Simulation summary

formula & case & theory & remark & Hirshfeld partial charge on the Ni atom of the first product [e] \\
\hline
gas-phase abstraction Ni(tmeda)Cl2 + CH3 → Ni(CH3N(CH2)CH2CH2N(CH3)CH3)Cl2 + CH4 & tmeda: tetramethylethylenediamine & ωB97X-D3(BJ) & spin-contaminated & 0.20 \\